DFT results

compound; system; theory; remark; result
BaTiO3/CaTiO3 superlattice (perovskite structure, (111) orientation); 2 and 2 cation planes in turn, stress-free, space group R3, pseudocubic axes a ≤ b ≤ c, single domain at 0 K and fixed strain; r2SCAN+rVV10 with PBEsol's Born charges and ε∞; "this method missed its lab check; the cell is polar, so this may be a frozen ferroelectric's response"; "permittivity between fields of ±1 MV/cm (normal to the layers) 51.6; polarization induced by 1 MV/cm (normal to the layers, in the stiffer sense) 3.98 μC/cm²; energy density stored at 1 MV/cm (normal to the layers, in the stiffer sense) 1.94 J/cm³; polarization induced by 1 MV/cm (normal to the layers, in the softer sense) 4.97 μC/cm²; energy density stored at 1 MV/cm (normal to the layers, in the softer sense) 2.56 J/cm³"
rutile TiO2 codoped with 2 Zn_Ti and 4 Sb_Ti per 12 f.u.; lowest arrangement found, stress-free, space group Cmmm, the ideal rutile cell's axes a ≤ b, single domain at 0 K and fixed strain; PBEsol; "the same calculation in r2SCAN+rVV10 missed its lab check; undoped rutile TiO2 comes out much too soft"; "permittivity between fields of ±1 MV/cm (along c) 43.9; polarization induced by 1 MV/cm (along c) 3.80 μC/cm²; energy density stored at 1 MV/cm (along c) 1.89 J/cm³"